Simulation summary

1. Ga2Al2As3Bi (Pm), -1% uniaxial strain along [100]: DFT (PBE) longest center-to-vertex distance in the Al coordination polyhedron 2.690 Å
2. Co2Ag2In3Al3 (Pm, no. 6), biaxially strained by -3% in the (001) plane: DFT (PBEsol) longest center-to-vertex distance in the Al coordination polyhedron 3.175 Å, strain perpendicular to the (001) plane 4.217 %
3. Y2Sc2AlN5 (Cm, no. 8), -1.2% [100] uniaxial strain: DFT (PBEsol) longest center-to-vertex distance in the Al coordination polyhedron 2.319 Å, average Poisson strain 0.306 %
4. Ga2AlAs3 (Imm2, no. 44), biaxially strained by +1.5% in the (001) plane: DFT (r2SCAN) longest center-to-vertex distance in the Al coordination polyhedron 2.470 Å, strain perpendicular to the (001) plane -1.349 %
5. Cu3Al5 (Pm, no. 6), +1% [100] uniaxial strain: DFT (PBE) longest center-to-vertex distance in the Al coordination polyhedron 2.945 Å, average Poisson strain -0.301 %
6. Ti3Ru2Al3 (Pmm2, no. 25), +0.8% [100] uniaxial strain: DFT (PBE) longest center-to-vertex distance in the Al coordination polyhedron 3.202 Å, average Poisson strain -0.299 %
7. Ag2Cu2Al (Immm, no. 71), biaxially strained by +2.4% in the (100) plane: DFT (r2SCAN) longest center-to-vertex distance in the Al coordination polyhedron 2.971 Å, strain perpendicular to the (100) plane -2.306 %
8. Al4TeSeP2 (Fmm2, no. 42), 1.5 GPa: DFT (PBEsol) longest center-to-vertex distance in the Al coordination polyhedron 2.661 Å, volume change -3.890 %